Relaxed structures from a DFT study of Bi on Si's site at the 90° Shockley partial in Si (Fd-3m)

They can include metastable forms and reference structures, such as a clean host or a free molecule. Learned potentials proposed many of the starting structures, and made any amorphous part.

The defect in the dipole's cell (BiSi575, charge +1), relaxed in r2SCAN:
576
Lattice="18.8433 -18.9121 -0.0004 21.0148 18.9121 -0.0003 0 0 15.3992" pbc="T T T"
Si 23.085 -12.989 0.045
Si 18.675 -12.201 0.042
Si 25.258 -12.156 0.035
Si 11.947 -9.806 0.035
Si 14.186 -9.026 0.001
Si 9.705 -5.78 0.049
Si 30.717 6.051 0.044
Si 26.25 9.068 0
Si 28.488 9.872 0.034
Si 15.171 12.166 0.036
Si 21.755 12.212 0.041
Si 17.346 12.992 0.044
Si 21.014 -16.15 0.106
Si 16.569 -15.349 0.097
Si 16.46 -12.989 0.051
Si 7.473 -6.642 0.054
Si 9.695 -3.365 0.069
Si 31.782 -2.879 0.127
Si 5.067 -2.744 0.112
Si 35.377 2.743 0.111
Si 8.648 2.899 0.128
Bi 30.697 3.36 0.1
Si 4.345 3.571 0.104
Si 32.996 6.715 0.053
Si 23.969 13.001 0.05
Si 17.252 15.341 0.102
Si 23.872 15.361 0.097
Si 19.425 16.157 0.106
Si 37.956 -0.397 0.199
Si 2.485 0.405 0.199
Si 4.741 -0.389 0.265
Si 35.696 0.388 0.265
Si 31.337 -0.593 0.539
Si 9.09 0.621 0.534
Si 29.058 -0.615 1.423
Si 11.36 0.63 1.422
Si 15.741 -0.393 1.686
Si 18.002 0.396 1.748
Si 24.659 0.399 1.693
Si 26.371 -5.926 1.839
Si 26.431 -3.587 1.799
Si 13.148 -3.467 1.823
Si 19.894 -3.541 1.823
Si 28.649 -2.902 1.782
Si 15.448 -2.738 1.816
Si 22.129 -2.739 1.812
Si 22.4 -0.39 1.75
Si 18.279 2.745 1.811
Si 24.922 2.748 1.831
Si 11.775 2.912 1.782
Si 13.989 3.597 1.798
Si 20.512 3.552 1.823
Si 14.052 5.935 1.839
Si 15.299 -9.83 1.932
Si 21.948 -9.843 1.916
Si 28.521 -9.797 1.861
Si 17.531 -9.05 1.918
Si 24.144 -9.037 1.905
Si 30.739 -6.789 1.856
Si 17.559 -6.688 1.874
Si 24.164 -6.693 1.862
Si 19.792 -5.9 1.864
Si 13.087 -5.846 1.88
Si 27.209 3.491 1.86
Si 20.625 5.91 1.863
Si 27.324 5.875 1.874
Si 16.258 6.703 1.862
Si 22.857 6.704 1.874
Si 9.687 6.799 1.857
Si 16.281 9.046 1.904
Si 22.895 9.067 1.917
Si 11.904 9.807 1.861
Si 18.478 9.851 1.916
Si 25.126 9.853 1.931
Si 17.706 -16.144 2.032
Si 19.901 -15.347 2.023
Si 13.101 -13.002 1.995
Si 19.79 -12.992 1.973
Si 15.33 -12.201 1.971
Si 21.987 -12.196 1.963
Si 10.816 -9.011 1.966
Si 10.828 -6.607 1.963
Si 32.917 -5.983 1.964
Si 6.316 -5.878 1.985
Si 32.862 -3.651 2.04
Si 6.245 -3.507 2.024
Si 35.001 -2.782 2.041
Si 8.466 -2.644 2.031
Si 5.441 2.771 2.039
Si 34.258 3.539 2.047
Si 7.569 3.663 2.04
Si 7.508 5.994 1.966
Si 29.572 6.679 1.998
Si 29.6 9.076 1.975
Si 18.444 12.204 1.964
Si 25.105 12.224 1.97
Si 20.641 13.002 1.973
Si 20.539 15.357 2.024
Si 22.734 16.153 2.03
Si 1.416 -0.399 2.118
Si 39.023 0.408 2.118
Si 34.652 -0.442 2.221
Si 5.807 0.425 2.213
Si 32.114 2.581 2.259
Si 8.086 -0.307 2.393
Si 32.371 0.243 2.438
Si 12.373 -0.301 3.417
Si 28.041 0.307 3.418
Si 25.745 -0.4 3.589
Si 14.666 0.407 3.587
Si 29.647 -3.755 3.734
Si 16.549 -3.537 3.747
Si 23.199 -3.531 3.739
Si 18.809 -2.751 3.744
Si 25.421 -2.743 3.716
Si 12.024 -2.642 3.74
Si 19.075 -0.4 3.68
Si 21.328 0.408 3.682
Si 28.392 2.645 3.74
Si 14.994 2.75 3.715
Si 21.587 2.759 3.749
Si 17.215 3.54 3.74
Si 10.773 3.759 3.732
Si 18.642 -9.838 3.848
Si 25.226 -9.825 3.834
Si 27.422 -9.052 3.788
Si 20.856 -9.046 3.836
Si 14.198 -6.662 3.809
Si 20.884 -6.689 3.793
Si 27.423 -6.732 3.769
Si 29.643 -6.059 3.769
Si 16.453 -5.899 3.794
Si 23.099 -5.887 3.782
Si 23.841 3.552 3.761
Si 17.321 5.896 3.782
Si 23.962 5.915 3.794
Si 10.779 6.064 3.77
Si 12.998 6.74 3.768
Si 19.535 6.7 3.793
Si 26.217 6.683 3.812
Si 13.002 9.059 3.788
Si 19.57 9.057 3.836
Si 15.198 9.834 3.833
Si 21.784 9.853 3.847
Si 16.465 -12.985 3.904
Si 23.085 -12.99 3.895
Si 18.679 -12.197 3.892
Si 25.257 -12.158 3.885
Si 11.932 -9.838 3.887
Si 14.173 -9.042 3.852
Si 7.471 -6.637 3.909
Si 9.705 -5.778 3.901
Si 9.696 -3.364 3.92
Si 30.727 5.807 3.904
Si 32.956 6.675 3.912
Si 26.251 9.065 3.851
Si 28.484 9.882 3.897
Si 15.171 12.167 3.885
Si 21.755 12.212 3.892
Si 17.346 12.994 3.897
Si 23.969 13.001 3.901
Si 23.872 15.361 3.947
Si 21.013 -16.151 3.957
Si 16.588 -15.343 3.958
Si 31.779 -2.911 3.987
Si 5.067 -2.744 3.962
Si 2.485 0.405 4.049
Si 35.402 2.755 3.988
Si 8.648 2.899 3.977
Si 30.722 3.387 3.974
Si 4.345 3.57 3.953
Si 17.251 15.344 3.96
Si 19.425 16.158 3.958
Si 4.741 -0.389 4.115
Si 37.958 -0.397 4.052
Si 35.703 0.395 4.121
Si 31.331 -0.643 4.414
Si 9.09 0.621 4.383
Si 29.055 -0.627 5.273
Si 11.359 0.63 5.272
Si 15.739 -0.395 5.537
Si 24.671 0.404 5.538
Si 26.428 -3.59 5.649
Si 28.642 -2.908 5.632
Si 22.409 -0.387 5.598
Si 18 0.396 5.599
Si 11.774 2.912 5.631
Si 13.988 3.597 5.648
Si 28.52 -9.798 5.711
Si 30.739 -6.79 5.706
Si 17.56 -6.689 5.724
Si 24.163 -6.694 5.712
Si 19.793 -5.899 5.713
Si 26.369 -5.927 5.689
Si 13.085 -5.85 5.729
Si 13.147 -3.47 5.673
Si 19.898 -3.54 5.672
Si 15.447 -2.739 5.666
Si 22.134 -2.736 5.661
Si 18.275 2.744 5.663
Si 24.966 2.75 5.664
Si 27.268 3.485 5.671
Si 20.508 3.552 5.677
Si 14.052 5.935 5.688
Si 20.626 5.91 5.714
Si 27.337 5.866 5.727
Si 16.257 6.703 5.711
Si 22.858 6.704 5.725
Si 9.687 6.799 5.707
Si 11.904 9.806 5.711
Si 13.099 -13.014 5.839
Si 19.792 -12.991 5.824
Si 15.325 -12.205 5.822
Si 21.988 -12.196 5.813
Si 15.297 -9.834 5.781
Si 21.949 -9.842 5.766
Si 17.529 -9.052 5.767
Si 10.814 -9.018 5.812
Si 24.144 -9.037 5.754
Si 10.827 -6.613 5.812
Si 32.92 -5.992 5.819
Si 6.315 -5.875 5.838
Si 7.509 5.994 5.816
Si 29.594 6.636 5.813
Si 16.281 9.047 5.753
Si 29.61 9.043 5.811
Si 22.895 9.067 5.768
Si 18.477 9.852 5.766
Si 25.126 9.852 5.781
Si 18.444 12.204 5.815
Si 25.106 12.223 5.82
Si 20.64 13.003 5.823
Si 17.715 -16.142 5.888
Si 19.907 -15.345 5.876
Si 32.864 -3.664 5.897
Si 6.244 -3.505 5.875
Si 34.99 -2.765 5.89
Si 8.466 -2.644 5.881
Si 31.968 2.655 5.909
Si 5.443 2.771 5.888
Si 34.19 3.526 5.879
Si 7.57 3.663 5.89
Si 20.538 15.358 5.875
Si 22.734 16.153 5.88
Si 1.417 -0.399 5.969
Si 39.026 0.409 5.97
Si 34.627 -0.417 6.066
Si 5.808 0.425 6.063
Si 8.087 -0.307 6.243
Si 32.345 0.313 6.253
Si 12.371 -0.302 7.266
Si 28.044 0.311 7.266
Si 25.749 -0.398 7.436
Si 14.664 0.407 7.436
Si 19.078 -0.399 7.528
Si 21.333 0.409 7.528
Si 27.423 -9.05 7.638
Si 20.884 -6.689 7.643
Si 27.425 -6.731 7.618
Si 29.644 -6.056 7.619
Si 16.453 -5.9 7.643
Si 23.098 -5.886 7.631
Si 29.65 -3.752 7.582
Si 16.55 -3.537 7.596
Si 23.2 -3.53 7.589
Si 18.811 -2.75 7.593
Si 25.422 -2.741 7.565
Si 12.024 -2.643 7.589
Si 14.99 2.75 7.565
Si 28.396 2.653 7.586
Si 21.602 2.759 7.592
Si 17.21 3.541 7.589
Si 23.865 3.55 7.594
Si 10.773 3.759 7.582
Si 17.32 5.897 7.631
Si 23.968 5.912 7.642
Si 10.779 6.064 7.62
Si 12.998 6.739 7.618
Si 19.534 6.7 7.642
Si 13.002 9.058 7.638
Si 23.086 -12.989 7.745
Si 18.677 -12.199 7.742
Si 25.258 -12.157 7.735
Si 11.932 -9.844 7.734
Si 18.641 -9.839 7.697
Si 25.227 -9.824 7.684
Si 14.171 -9.044 7.701
Si 20.855 -9.047 7.686
Si 14.198 -6.664 7.658
Si 9.705 -5.782 7.748
Si 30.721 5.801 7.748
Si 26.222 6.679 7.656
Si 19.569 9.057 7.686
Si 26.254 9.061 7.699
Si 15.199 9.83 7.685
Si 21.783 9.853 7.696
Si 28.492 9.864 7.734
Si 15.173 12.161 7.737
Si 21.754 12.213 7.741
Si 17.344 12.998 7.745
Si 23.968 13.002 7.75
Si 21.02 -16.15 7.806
Si 16.566 -15.346 7.797
Si 16.463 -12.987 7.751
Si 7.474 -6.649 7.753
Si 9.695 -3.366 7.769
Si 31.777 -2.894 7.828
Si 5.067 -2.741 7.811
Si 35.37 2.757 7.813
Si 8.648 2.899 7.828
Si 30.725 3.384 7.773
Si 4.35 3.571 7.804
Si 32.952 6.669 7.754
Si 17.246 15.351 7.804
Si 23.873 15.361 7.796
Si 19.422 16.16 7.806
Si 37.952 -0.394 7.899
Si 2.487 0.406 7.899
Si 4.742 -0.387 7.965
Si 35.694 0.4 7.965
Si 31.336 -0.616 8.238
Si 9.09 0.622 8.233
Si 29.063 -0.624 9.117
Si 11.359 0.63 9.122
Si 15.74 -0.395 9.385
Si 22.408 -0.387 9.446
Si 18.001 0.396 9.446
Si 24.67 0.404 9.383
Si 26.369 -5.926 9.538
Si 26.429 -3.588 9.497
Si 13.147 -3.47 9.521
Si 19.897 -3.541 9.521
Si 28.645 -2.905 9.48
Si 15.447 -2.74 9.514
Si 22.133 -2.736 9.509
Si 18.275 2.744 9.507
Si 24.965 2.749 9.512
Si 11.774 2.912 9.482
Si 27.268 3.485 9.515
Si 13.988 3.597 9.499
Si 20.508 3.552 9.515
Si 14.051 5.935 9.539
Si 15.297 -9.835 9.629
Si 21.949 -9.842 9.615
Si 28.52 -9.798 9.561
Si 17.529 -9.052 9.617
Si 24.144 -9.037 9.604
Si 30.739 -6.791 9.555
Si 17.559 -6.689 9.573
Si 24.164 -6.694 9.561
Si 13.085 -5.85 9.578
Si 19.792 -5.899 9.563
Si 20.626 5.91 9.561
Si 27.337 5.865 9.576
Si 16.257 6.703 9.562
Si 22.858 6.704 9.569
Si 9.687 6.798 9.557
Si 16.281 9.046 9.606
Si 22.895 9.067 9.615
Si 11.904 9.806 9.561
Si 18.477 9.852 9.615
Si 25.126 9.853 9.626
Si 17.713 -16.142 9.723
Si 19.906 -15.346 9.72
Si 13.099 -13.014 9.681
Si 19.792 -12.991 9.672
Si 15.325 -12.205 9.669
Si 21.988 -12.196 9.663
Si 10.814 -9.018 9.658
Si 10.827 -6.614 9.66
Si 32.918 -5.989 9.665
Si 6.315 -5.875 9.68
Si 32.861 -3.658 9.736
Si 6.245 -3.505 9.721
Si 34.989 -2.763 9.738
Si 8.466 -2.644 9.729
Si 31.968 2.653 9.709
Si 5.443 2.771 9.74
Si 34.189 3.526 9.721
Si 7.57 3.663 9.741
Si 7.509 5.993 9.666
Si 29.593 6.636 9.657
Si 29.61 9.042 9.659
Si 18.444 12.205 9.662
Si 25.106 12.223 9.668
Si 20.64 13.003 9.672
Si 20.538 15.358 9.722
Si 22.734 16.153 9.728
Si 1.417 -0.399 9.816
Si 39.025 0.41 9.815
Si 34.626 -0.416 9.912
Si 5.808 0.425 9.914
Si 8.087 -0.307 10.093
Si 32.344 0.315 10.094
Si 12.373 -0.301 11.116
Si 28.038 0.304 11.108
Si 25.743 -0.401 11.283
Si 14.666 0.407 11.286
Si 29.647 -3.758 11.429
Si 16.549 -3.537 11.445
Si 23.198 -3.531 11.438
Si 18.81 -2.75 11.441
Si 25.42 -2.744 11.414
Si 12.025 -2.642 11.438
Si 19.075 -0.4 11.377
Si 21.328 0.408 11.374
Si 28.391 2.644 11.428
Si 14.994 2.75 11.414
Si 21.587 2.759 11.435
Si 17.215 3.54 11.438
Si 23.84 3.553 11.428
Si 10.774 3.76 11.433
Si 18.642 -9.838 11.546
Si 25.225 -9.825 11.533
Si 27.422 -9.052 11.488
Si 14.173 -9.042 11.549
Si 20.856 -9.047 11.535
Si 14.198 -6.662 11.507
Si 20.884 -6.689 11.492
Si 27.423 -6.733 11.467
Si 29.643 -6.061 11.468
Si 16.453 -5.899 11.492
Si 23.098 -5.887 11.481
Si 17.322 5.896 11.481
Si 23.962 5.915 11.489
Si 10.779 6.064 11.47
Si 12.998 6.74 11.469
Si 19.535 6.7 11.491
Si 26.217 6.685 11.499
Si 13.002 9.06 11.489
Si 19.57 9.057 11.534
Si 26.251 9.067 11.547
Si 15.198 9.834 11.535
Si 21.784 9.853 11.545
Si 16.584 -15.344 11.638
Si 16.464 -12.985 11.598
Si 23.085 -12.99 11.594
Si 18.678 -12.197 11.591
Si 25.257 -12.158 11.585
Si 11.933 -9.839 11.582
Si 7.472 -6.636 11.598
Si 9.705 -5.778 11.595
Si 9.696 -3.364 11.618
Si 35.397 2.757 11.643
Si 30.725 3.384 11.574
Si 30.727 5.805 11.591
Si 32.956 6.675 11.596
Si 28.485 9.882 11.57
Si 15.17 12.167 11.586
Si 21.755 12.212 11.59
Si 17.345 12.995 11.593
Si 23.969 13.001 11.599
Si 17.25 15.346 11.648
Si 23.873 15.361 11.645
Si 21.013 -16.151 11.656
Si 31.775 -2.904 11.672
Si 5.068 -2.744 11.66
Si 37.957 -0.396 11.745
Si 2.484 0.405 11.748
Si 8.648 2.899 11.678
Si 4.345 3.57 11.654
Si 19.424 16.159 11.654
Si 4.741 -0.389 11.814
Si 35.703 0.399 11.807
Si 31.331 -0.63 12.074
Si 9.091 0.621 12.084
Si 29.055 -0.631 12.958
Si 11.36 0.63 12.971
Si 15.741 -0.393 13.235
Si 24.661 0.399 13.229
Si 26.426 -3.591 13.347
Si 28.644 -2.911 13.329
Si 22.4 -0.389 13.294
Si 18.002 0.396 13.297
Si 24.922 2.749 13.346
Si 11.775 2.912 13.331
Si 27.207 3.499 13.315
Si 13.989 3.597 13.348
Si 28.521 -9.797 13.411
Si 30.739 -6.788 13.406
Si 17.559 -6.688 13.422
Si 24.162 -6.695 13.411
Si 19.792 -5.9 13.412
Si 26.369 -5.929 13.388
Si 13.087 -5.846 13.427
Si 13.148 -3.467 13.371
Si 19.895 -3.541 13.37
Si 15.448 -2.738 13.364
Si 22.13 -2.738 13.358
Si 32.085 2.576 13.395
Si 18.278 2.745 13.359
Si 20.512 3.552 13.369
Si 14.052 5.935 13.388
Si 20.625 5.91 13.412
Si 27.322 5.879 13.426
Si 16.258 6.703 13.411
Si 22.857 6.704 13.42
Si 9.687 6.799 13.407
Si 11.904 9.808 13.412
Si 13.1 -13.005 13.524
Si 19.79 -12.992 13.522
Si 15.329 -12.203 13.519
Si 21.987 -12.197 13.513
Si 15.299 -9.831 13.479
Si 21.948 -9.843 13.465
Si 17.531 -9.051 13.466
Si 10.817 -9.01 13.505
Si 24.144 -9.038 13.454
Si 10.828 -6.607 13.509
Si 32.918 -5.983 13.517
Si 6.316 -5.878 13.532
Si 7.509 5.994 13.516
Si 29.573 6.681 13.468
Si 16.281 9.046 13.454
Si 22.895 9.067 13.465
Si 29.601 9.077 13.495
Si 18.478 9.851 13.465
Si 25.126 9.854 13.477
Si 18.444 12.204 13.511
Si 25.106 12.224 13.518
Si 20.64 13.002 13.522
Si 17.706 -16.144 13.578
Si 19.901 -15.347 13.573
Si 32.861 -3.65 13.589
Si 6.245 -3.507 13.573
Si 34.999 -2.777 13.585
Si 8.466 -2.644 13.58
Si 5.441 2.771 13.589
Si 34.241 3.535 13.555
Si 7.569 3.663 13.59
Si 20.539 15.357 13.571
Si 22.734 16.153 13.579
Si 1.415 -0.399 13.667
Si 39.022 0.408 13.666
Si 34.65 -0.433 13.754
Si 5.807 0.425 13.763
Si 8.087 -0.307 13.943
Si 32.372 0.271 13.924
Si 12.373 -0.301 14.966
Si 27.992 0.239 14.957
Si 25.703 -0.429 15.138
Si 14.666 0.407 15.136
Si 19.077 -0.398 15.228
Si 21.332 0.409 15.228
Si 27.424 -9.048 15.338
Si 20.879 -6.694 15.342
Si 27.427 -6.727 15.318
Si 29.647 -6.051 15.319
Si 16.458 -5.893 15.343
Si 23.093 -5.896 15.331
Si 29.655 -3.744 15.282
Si 16.552 -3.532 15.296
Si 23.185 -3.543 15.289
Si 25.404 -2.765 15.265
Si 18.812 -2.748 15.292
Si 12.025 -2.642 15.289
Si 28.103 2.574 15.269
Si 14.995 2.75 15.265
Si 21.595 2.76 15.292
Si 17.216 3.54 15.288
Si 23.853 3.553 15.294
Si 10.773 3.759 15.282
Si 17.321 5.896 15.331
Si 23.96 5.915 15.342
Si 10.78 6.064 15.32
Si 12.998 6.739 15.318
Si 19.535 6.7 15.342
Si 13.002 9.059 15.338
Si 18.639 -9.842 15.397
Si 25.227 -9.822 15.384
Si 20.853 -9.051 15.385
Si 14.205 -6.65 15.357
Si 26.211 6.688 15.355
Si 19.57 9.057 15.385
Si 15.199 9.833 15.384
Si 21.784 9.853 15.396
